crystal & case & method & remark & energy with respect to the AbbA BaC stacking configuration [meV per unit cell] & interlayer distance between facing atomic planes [angstrom] & electrostatic potential difference (vacuum above minus vacuum below) [mV] & interlayer C-mode frequency (rigid-layer approximation) [cm^-1] & wavenumber of the rigid-layer breathing mode [cm^-1] \\
\hline
a bilayer of HfSSe (Se-Hf-S from the bottom) on GaSe in AbbA CbA stacking & sites lettered from the bottom, anions in capitals, strained to a common lattice & LDA & not checked against measurements & -19.35 & 2.944 & -33.2 & 16.9 & 28.6 \\